Computed values

## amorphous gallium zinc oxide with an atomic Ga:Zn ratio of 5:1, O atom (neighbours Ga at 1.86 Å (which has 4 O), Ga at 1.90 Å (4 O), Ga at 2.08 Å (5 O); 1.71 Å from the defect) at an O vacancy (charge +1; the missing O was bonded to 2 Ga and 1 Zn; nearest metals Ga at 1.7 Å, Ga at 2.5 Å, Zn at 2.8 Å, Ga at 3.4 Å and Ga at 3.6 Å)
LAK on r²SCAN geometries results
remark: a learned potential made the glass; it may ionize in a larger cell; this form is never the stable one in HSE06
net s spin on the atom (in its PAW sphere): 0.014 electrons
net p spin on the atom (in its PAW sphere): 0.045 electrons

## cubic ruthenium silicide RuSi in Pm$\bar{3}$m, no. 221, H interstitial, most favorable position, H surrounded by 2 Ru and 2 Si atoms, with respect to H in gaseous H$_{2}$
r2SCAN results
remark: not checked against measurements
solution energy (without zero-point energy): 1.91 eV
solution energy (with zero-point energy): 2.00 eV

## baddeleyite (ZrO$_{2}$), H interstitial adjacent to a missing O atom, ground-state configuration in each charge state
DD-r²SCAN results
remark: the supercell may bias an open shell's anisotropy; not checked against measurements
lowest principal value of the elastic dipole (positive if it expands the crystal) (charge -2, Fermi level at the valence band top): -3.4 eV
middle principal value of the elastic dipole (positive if it expands the crystal) (charge -2, Fermi level at the valence band top): 2.6 eV
highest principal value of the elastic dipole (positive if it expands the crystal) (charge -2, Fermi level at the valence band top): 12.7 eV

## non-crystalline Ta$_{2}$O$_{5}$ with 4.7 surface OH groups per square nanometer, reaction C6H6N* + H2 → aniline + H* at a full inhibitor layer of aniline (bound by aniline + OH* → C6H6N* + H2O; 3.9 per nm²), 1.27 nm² supercell
rev-vdW-DF2//r²SCAN+rVV10 results
remark: r2SCAN+rVV10 missed its lab check on layers' densities and losses; one patch of a glass that a learned potential made; the slab has a lower form
activation barrier (from the adsorbed state): 1.23 eV
transition-state energy (relative to the separated reactants): 1.19 eV
reaction energy (from the separated reactants to the adsorbed products): 0.82 eV
reaction energy (from the separated reactants to the separated products): 1.39 eV
desorption energy of the gaseous product: 0.58 eV

## clean (110) surface of tungsten, reaction SiH3(NiPr2) → SiH2(NiPr2)* + H* (SiH3(NiPr2) = (diisopropylamino)silane) at a full inhibitor layer of (dimethylamino)trimethylsilane (bound by SiMe3(NMe2) → SiC5H14N* + ½ H2; 2.0 per nm²), surface cell area 1.48 nm², p = 10 Pa
transition-state theory on optB88-vdW//r²SCAN+rVV10 results
remark: not checked against measurements; an unconfirmed saddle; other bonds change too; the inhibitors move aside, over an unknown barrier; with estimated vibrations
log10 of the net rate per site in s⁻¹, ignoring competing reactions (150 °C): 4.3
log10 of the net rate per site in s⁻¹, ignoring competing reactions (250 °C): 4.3
log10 of the net rate per site in s⁻¹, ignoring competing reactions (350 °C): 4.3

## reaction MoCl* + H* → Mo* + HCl* on Mo/Si-terminated tetragonal MoSi2(110)
optB88-vdW//rev-vdW-DF2 results
remark: this method puts whole depositions too far uphill
reaction energy (each species adsorbed separately): 1.91 eV

## uncovered Ru(0001) surface, reaction NMe2* → MeN=CH2* + H* (ligand's decomposition on a metal; following HNMe2 → NMe2* + H), 1.01 nm² surface cell
r²SCAN+rVV10 results
zero-point correction to the activation barrier: -0.13 eV
zero-point correction to the reaction energy: -0.12 eV

## methylated amorphous SiO2 (a model of SiOCH), with 2.8 Si-CH3 and 1.4 OH per nm², reaction MeSO3H → O3SMe* + H* (by O-H scission, opening one of the surface's Si-O bonds; MeSO3H = methanesulfonic acid), 1.45 nm² cell
rev-vdW-DF2//r²SCAN+rVV10 results
remark: r2SCAN+rVV10 missed its lab check on barriers; one patch of a glass that a learned potential made; the slab may have a lower form
activation barrier (from the adsorbed state): 1.48 eV
transition-state energy (relative to the separated reactants): 0.56 eV